Computed values

r²SCAN+U gives Be₂NiMnAl₂O₈ in P2₁/c an energy of formation of -2.65 eV/atom.

HSE06+D3 predicts that Pb2Sb3O9Cl in R-3 has an energy of formation of -1.41 eV/atom.

r2SCAN predicts that κ-Co₃AlC has an energy of formation of -0.10 eV/atom.

r2SCAN gives Mg₂Cu₃Ga in R-3m an energy of formation of -0.23 eV/atom.

r²SCAN+rVV10 gives HgZn₃ in P6₃/mmc an energy of formation of 0.08 eV/atom.

r²SCAN+U predicts that Na3Dy4Cu24PdO32 in Cm has an energy of formation of -1.31 eV/atom.

r²SCAN+rVV10 gives AgHg₂InS₄ in Cm an energy of formation of -0.36 eV/atom.

r2SCAN gives NiW₄S₈ in P2₁/m an energy of formation of -0.77 eV/atom.

r2SCAN predicts that Si₃N₄ (silicon nitride) in C2/m has an energy of formation of -1.15 eV/atom. When Si3N4 (β, P63) is measured, the formation enthalpy is -852 kJ/mol.

r2SCAN gives Na₇Nb₂O₉ in P-1 an energy of formation of -2.26 eV/atom.

r²SCAN+rVV10 gives MgHgGeTe₄ in I-4 an energy of formation of -0.34 eV/atom.

optB86b-vdW gives Sn2ClF5 in P1 an energy of formation of -2.27 eV/atom.

r2SCAN predicts that CsTiW₃Si₈N₁₆ in P-6m2 has an energy of formation of -1.16 eV/atom.

r²SCAN+rVV10 gives K₆Au₂PbO₂ in Fd-3m an energy of formation of -0.79 eV/atom.

r2SCAN predicts that NiCuSn₂ in P-3m1 has an energy of formation of -0.11 eV/atom.

r2SCAN predicts that CsLiMg₄(BF₄)₁₀ in P-1 has an energy of formation of -3.27 eV/atom.

HSE06+D3 gives NaMg₂BiTe in Pnma an energy of formation of -0.64 eV/atom.

r2SCAN predicts that Y2HfMo2Ge4 in P21/c has an energy of formation of -0.68 eV/atom.

r2SCAN gives Sc₄Co₂GaGe in P4/mmm an energy of formation of -0.56 eV/atom.

r²SCAN+U gives Ba₂CoSbO₆ in C2/m an energy of formation of -2.27 eV/atom.

HSE06 gives AlCrV₂O₆ in R3 an energy of formation of -2.74 eV/atom.

r2SCAN gives Cd₉In₁₄GeS₃₂ in R3m an energy of formation of -0.77 eV/atom.

r2SCAN predicts that LiTi₂Ta₆Nb₁₀C₁₅S₆ in P31m has an energy of formation of -0.86 eV/atom.

r²SCAN+rVV10 predicts that Ba₂(PO₄)I in I4/mcm has an energy of formation of -2.89 eV/atom.

r2SCAN gives Na₂CoN in P-3m1 an energy of formation of -0.12 eV/atom.

r2SCAN predicts that Mn5AlB4 in Pmmm has an energy of formation of -0.35 eV/atom.

r2SCAN predicts that Bi₄Ti₁₂N₉ in C2/m has an energy of formation of -1.43 eV/atom.

r2SCAN gives AlCr₃O₆ in R-3 an energy of formation of -2.53 eV/atom.

r2SCAN gives Li₄MgGe₂Se₇ in Cc an energy of formation of -1.00 eV/atom.

HSE06 predicts that Ti₁₆Ge₈O₄₇Te in P1 has an energy of formation of -2.61 eV/atom.

r²SCAN+U gives Zn₆Ni₂₃FeO₃₀ in Cm an energy of formation of -1.31 eV/atom.

r²SCAN+rVV10 gives Li₂SrCdAs₂ in P3m1 an energy of formation of -0.93 eV/atom.